Computed values

GeS (Amm2), Sn(Ge) defect (4-fold site), 1 out of 12 | LDA | density of states N(E) averaged over approximately EF ± 0.4 eV: 0.086 states/eV per atom
Y8BTe4S3 (R-3m), Se(S) defect, 1 out of 6 | optPBE-vdW | density of states N(E) averaged over approximately EF ± 0.4 eV: 0.349 states/eV per atom
L12 TiCo3 | r2SCAN (remark: doubtful) | density of states N(E) averaged over approximately EF ± 0.4 eV: 0.747 states/eV per atom | spin polarization ratio near the Fermi energy: -89.71 % | largest atomic spin magnetic moment: 1.281 μ_B
Sr2Ca3Zn2 (P-1), neutral Sr(Ca) defect (3-fold site), 35-atom supercell | MS-PBEl | density of states N(E) averaged over approximately EF ± 0.4 eV: 1.097 states/eV per atom
BaLaZr2N5 (P4/mmm) | TASK | density of states N(E) averaged over approximately EF ± 0.4 eV: 0.549 states/eV per atom
K3Na3Nb8P5O35 (R32) | LDA | density of states N(E) averaged over approximately EF ± 0.4 eV: 0.152 states/eV per atom
In2Au4SbBi (I4/mmm), neutral Au(Sb) defect, 32-atom supercell | r2SCAN-L | density of states N(E) averaged over approximately EF ± 0.4 eV: 0.415 states/eV per atom
Ba2Nb5O9 (P4/mmm), In(Nb) defect (5-fold site), 1 out of 10 | r2SCAN | density of states N(E) averaged over approximately EF ± 0.4 eV: 0.202 states/eV per atom
LaAg2Al2 (I4/mmm) | r2SCAN-L | density of states N(E) averaged over approximately EF ± 0.4 eV: 0.620 states/eV per atom
Sr2IrNi3Sn4 (P-4m2), Co substituting for Ni (4-fold site), 1 in 12 | HSE06 | density of states N(E) averaged over approximately EF ± 0.4 eV: 0.401 states/eV per atom
Ti6O (P-31c), C(O) defect, 1 out of 6 | r2SCAN | density of states N(E) averaged over approximately EF ± 0.4 eV: 0.728 states/eV per atom
MgScAu2 (P6_3/mmc) | HSE06 | density of states N(E) averaged over approximately EF ± 0.4 eV: 0.441 states/eV per atom
Rh6SnSb (Fm-3m), As(Sn) defect, 1 out of 4 | HSE06 | density of states N(E) averaged over approximately EF ± 0.4 eV: 0.449 states/eV per atom
ZrCuGe (I4/mmm), Si(Ge) defect, 1 out of 10 | HISS | density of states N(E) averaged over approximately EF ± 0.4 eV: 0.233 states/eV per atom
Ti5Nb5Mo2 (C2/m), neutral Vac(Ti) defect (next to 3 Mo, 8 Nb and 3 Ti), 36-atom supercell | r2SCAN | density of states N(E) averaged over approximately EF ± 0.4 eV: 1.301 states/eV per atom
C49 TiSi2, neutral Vac(Ti) defect, 30-atom supercell | LDA | density of states N(E) averaged over approximately EF ± 0.4 eV: 0.289 states/eV per atom